{"compound": "Si(111), with one H on each top Si atom", "system": "ordered monolayer of the alkene C8H8 (Si-H* + R-CH=CH2 → Si-CH2CH2R*, R = phenyl)", "method": "BEEF-vdW on rev-vdW-DF2 geometries", "remark": "this kind of calculation missed its lab check", "packing density with the lowest energy per molecule (out of 3.13, 3.91 and 5.21) [molecules/nm²]": 3.91}
{"compound": "α-quartz SiO2(0001) surface with a geminal silanol density of 9.7 nm⁻²", "system": "ordered monolayer of the silanetriol C8H20O3Si (O-H* + R-Si(OH)3 → O-Si(OH)2R* + H2O, R = octyl)", "method": "BEEF-vdW on rev-vdW-DF2 geometries", "remark": "this kind of calculation missed its lab check; the silanes aren't cross-linked", "packing density with the lowest energy per molecule (out of 3.25 and 4.87) [molecules/nm²]": 4.87}
{"compound": "bare monoclinic HfO2(001)", "system": "ordered monolayer of the amine C12H27N (R-NH2 → RNH2*, R = dodecyl)", "method": "rev-vdW-DF2", "remark": "this kind of calculation missed its lab check; at one density or more, includes a rearrangement of the surface", "packing density with the lowest energy per molecule (out of 2.53 and 3.79) [molecules/nm²]": 2.53}
{"compound": "adsorbate-free Cu2O(111)", "system": "ordered monolayer of the thiol C6HF5S (R-SH → RS* + H*, R = pentafluorophenyl, H* on a surface anion)", "method": "r2SCAN+rVV10 on rev-vdW-DF2 geometries", "remark": "this kind of calculation missed its lab check; a non-stoichiometric surface may be more stable; at one density or more, the molecules pull a cation off the surface, and may etch it; at one density or more, includes a rearrangement of the surface", "packing density with the lowest energy per molecule (out of 2.15 and 3.23) [molecules/nm²]": 2.15}
{"compound": "pristine Au(111)", "system": "ordered monolayer of the phosphonic acid C10H6F17O3P (R-PO(OH)2 → RPO3H* + ½ H2, R = 1H,1H,2H,2H-perfluorodecyl)", "method": "optB88-vdW on rev-vdW-DF2 geometries", "remark": "this kind of calculation missed its lab check; without the herringbone reconstruction", "packing density with the lowest energy per molecule (out of 2.29, 2.75 and 3.43) [molecules/nm²]": 3.43}
{"compound": "pristine Cu(111)", "system": "ordered monolayer of the phosphonic acid C10H6F17O3P (R-PO(OH)2 → RPO3H* + ½ H2, R = 1H,1H,2H,2H-perfluorodecyl)", "method": "optB88-vdW on rev-vdW-DF2 geometries", "remark": "this kind of calculation missed its lab check", "packing density with the lowest energy per molecule (out of 2.6, 3.04 and 3.64) [molecules/nm²]": 3.64}
{"compound": "bare monoclinic WO3(001)", "system": "ordered monolayer of the phosphonic acid C6H7O3P (R-PO(OH)2 → RPO3H* + H*, R = phenyl, H* on a surface anion)", "method": "r2SCAN+rVV10 on rev-vdW-DF2 geometries", "remark": "this kind of calculation missed its lab check; at one density or more, protons moved, so the layer isn't quite the equation's product", "packing density with the lowest energy per molecule (out of 1.84 and 3.69) [molecules/nm²]": 3.69}
{"compound": "pristine Mo(110)", "system": "ordered monolayer of the phosphonic acid C12H27O3P (R-PO(OH)2 → RPO3H* + ½ H2, R = dodecyl)", "method": "r2SCAN+rVV10 on rev-vdW-DF2 geometries", "remark": "this kind of calculation missed its lab check", "packing density with the lowest energy per molecule (out of 3.58, 4.09 and 4.77) [molecules/nm²]": 4.77}
{"compound": "pristine W(110)", "system": "ordered monolayer of the sulfonic acid C6H6O3S (R-SO3H → RSO3* + ½ H2, R = phenyl)", "method": "r2SCAN+rVV10 on rev-vdW-DF2 geometries", "remark": "this kind of calculation missed its lab check", "packing density with the lowest energy per molecule (out of 3.54, 4.04 and 4.72) [molecules/nm²]": 4.72}
{"compound": "pristine (101) face of TiO2 in the anatase structure", "system": "ordered monolayer of the phosphonic acid C8H19O3P (R-PO(OH)2 → RPO3H* + H*, R = octyl, H* on a surface anion)", "method": "rev-vdW-DF2", "remark": "this kind of calculation missed its lab check; at one density or more, protons moved, so the layer isn't quite the equation's product", "packing density with the lowest energy per molecule (out of 2.58, 3.45 and 5.17) [molecules/nm²]": 2.58}
{"compound": "bare monoclinic ZrO2(-111) substrate", "system": "ordered monolayer of the amine C4H11N (R-NH2 → RNH2*, R = butyl)", "method": "BEEF-vdW on rev-vdW-DF2 geometries", "remark": "this kind of calculation missed its lab check", "packing density with the lowest energy per molecule (out of 2.25 and 4.51) [molecules/nm²]": 2.25}
{"compound": "pristine Ru(0001)", "system": "ordered monolayer of the thiol C8H18S (R-SH → RS* + ½ H2, R = octyl)", "method": "r2SCAN+rVV10 on rev-vdW-DF2 geometries", "remark": "this kind of calculation missed its lab check", "packing density with the lowest energy per molecule (out of 3.97, 4.54 and 5.29) [molecules/nm²]": 3.97}